Computed values

| compound | case | method | remark | absolute IR intensity A per cell (E ∥ surface, both directions summed) [km/mol] |
|---|---|---|---|---|
| α-cristobalite SiO2(101) with 4.9 single silanols per nm² | band of the O-H stretch of weakly hydrogen-bonded OH bonded to Si (the higher in wavenumber of 2 such; 2 modes per cell) at the reacting site before the step Zr-O-H* + HfCl4 → Zr-O-HfCl3* + HCl (earlier: ZrCl4 binds at O-H and loses Cl as HCl, then H2O replaces the grafted group's Cl with OH, releasing HCl (three times)), 1.6 nm² cell | DFT-PBEsol | not checked against measurements; rough, from few k-points | 680 |